Na2MnCl4 (space group Pbam), (010) face, t_film = 5.9 Å by BLYP (remark: doubtful: it includes the strain energy of another functional's geometry) → surface energy per unit area 0.2 J m-2
GaSb, (110) face, t_film = 11.0 Å by r²SCAN+D4 → surface energy per unit area 0.7 J m-2
PbGe (space group F-43m), (110) surface, 9.1 Å film by AM05 (remark: doubtful: it includes the strain energy of another functional's geometry) → surface energy per unit area 0.5 J m-2
TiMoSi2 (space group Imm2), (100) face, t_film = 7.7 Å by LDA (remark: doubtful: it includes the strain energy of another functional's geometry) → surface energy per unit area 2.4 J m-2
Cu2AlN2I (space group I-4m2), (100) face, t_film = 5.7 Å by GGA-PBE → surface energy per unit area 0.6 J m-2
KYS2 (space group R-3m), (11-20) surface, 4.0 Å film by GGA-PBE → surface energy per unit area 0.5 J m-2
LiBeIrCu (space group F-43m), (110) face, t_film = 7.8 Å by GGA-PBE (remark: doubtful: it includes the strain energy of another functional's geometry) → surface energy per unit area 1.4 J m-2
ZrSi2-type HfGe2, (001) face, t_film = 3.8 Å by GGA-PBEsol → surface energy per unit area 1.5 J m-2
TiN, (001) face, t_film = 8.4 Å by r²SCAN (remark: doubtful: it includes the strain energy of another functional's geometry) → surface energy per unit area 1.5 J m-2
WGeSi (space group Cmcm), (001) face, t_film = 6.9 Å by PET-OMat-S (machine-learned potential) → surface energy per unit area 1.7 J m-2
SiO2 (space group Cc), (010) face, t_film = 4.4 Å by MACE-MPA-0 (machine-learned potential) → surface energy per unit area 0.6 J m-2 [experiment: SiO2 (amorphous, fused silica): mean surface energy 0.3 J/m² (approximate, solid-vapour)]
PbSnS2 (space group Amm2), (010) face, t_film = 10.2 Å by r²SCAN → surface energy per unit area 0.4 J m-2
TiSiO4 (space group Cmmm), (010) face, t_film = 15.9 Å by rigid-ion Morse (force field) → surface energy per unit area 1.7 J m-2
hafnon (HfSiO4), (110) face, t_film = 4.7 Å by GGA-PBEsol → surface energy per unit area 1.4 J m-2
ZnSiO3 (space group C2/m), (100) face, t_film = 17.8 Å by AM05 (remark: doubtful: it includes the strain energy of another functional's geometry) → surface energy per unit area 1.9 J m-2
TiGeSi (space group Fdd2), (010) surface, 10.8 Å film by GGA-PBE (remark: doubtful: it includes the strain energy of another functional's geometry) → surface energy per unit area 1.7 J m-2